TiSn3SSe7 in P3m1, +1.5% biaxial strain in the (0001) plane, other dimensions held / HSE06+D3 / calculated smallest direct gap: 1.044 eV / energy relative to the unstrained cell: 5.118 meV/atom / mean in-plane stress, positive in tension: 2.014 GPa
Ca2SiTe4 in P21/m, #11 / DFT-PBEsol / calculated smallest direct gap: 0.471 eV
Cd6S2SeTe3 in Cm, #8, -2% biaxial strain in the (001) plane / GW (G₀W₀@r2SCAN) / calculated smallest direct gap: 1.229 eV
ordered CdS0.2Te0.8 in Imm2, #44 / Hartree-Fock / calculated smallest direct gap: 7.156 eV
CdCu2O4 in I41/a, #88, +3% biaxial strain in the (001) plane / r2SCAN+D4 / calculated smallest direct gap: 0.540 eV
elpasolite InNaCs2F6 / LDA+U / calculated smallest direct gap: 5.513 eV
LuBiC3N6 in R3 / DFT-HSE06 / calculated smallest direct gap: 4.026 eV / median energy of the optical transitions: 7.059 eV
UZn2P2O10 in C2/m / DFT-HSE06 / calculated smallest direct gap: 4.019 eV / hole mass (harmonic mean over directions): 2.176 m_e
Al2In3PSb4 in C2, #5 / r2SCAN50 / calculated smallest direct gap: 3.122 eV
GaInZnSe3Te in P1, #1, +1.2% uniaxial strain along [100] / PBEsol+D3(BJ) / calculated smallest direct gap: 1.106 eV
C6H6F8O6 in C2/c, #15, at 2 GPa / HSE06+D3(BJ) / calculated smallest direct gap: 6.618 eV
cubic CaSiO3 perovskite in Pm-3m, #221 / r2SCANh / calculated smallest direct gap: 6.941 eV